compound	system	theory	remark	segregation energy from the same defect in bulk TiSi2 (negative if bound) [eV]
diffusion of the interstitial F along the (131) twin boundary in C54 TiSi2	with a the shortest axis and c the longest	PBEsol	not checked against measurements; some host atoms leave their sites in the lowest form	-1.04